Computed values

formula; symmetry; observed; functional; result
claudetite (As₂O₃); P2₁/c; density 4020 kg/m³, or 4.02 g/cm³ (monoclinic (claudetite II)); r2SCAN+D4; "density ρ 4.23 g cm⁻³; decomposition energy ΔEd (compound minus competing phases) -124 meV atom⁻¹"
Lu₂PtO₂; P-3m1; -; r2SCAN+rVV10; "density ρ 12.19 g cm⁻³; decomposition energy ΔEd (compound minus competing phases) 226 meV atom⁻¹; E_coh per atom 7.01 eV atom⁻¹"
triclinic CuWO₄; P-1; density 7.5 g/cm³ (298 K); r2SCAN+U; "density ρ 7.73 g cm⁻³; decomposition energy ΔEd (compound minus competing phases) -7 meV atom⁻¹"
Mg₈AlO; P3m1; -; DFT-r2SCAN; "density ρ 2.07 g cm⁻³; E_coh per atom 2.51 eV atom⁻¹; density of states at the Fermi level 0.316 per eV per atom"